Calculated properties

## Ba2BiTaO6 in R-3, No. 148
r2SCAN meta-GGA results
remark: without LO-TO splitting
highest phonon wavenumber at q = 0 (without LO–TO splitting): 775 cm⁻¹

## HfMoGa in I4mm
DFT-LDA results
heat of formation: -0.25 eV atom⁻¹

## GeSb2S4 in R-3m, No. 166, (0001) plane strained biaxially by -3%
DFT-LDA results
lowest zone-centre optic mode frequency (negative when imaginary): 49.11 cm⁻¹

## V5Ge in Cmmm, No. 65
DFT (PBEsol) results
resistivity ρ at 300 K: 52.0 μΩ cm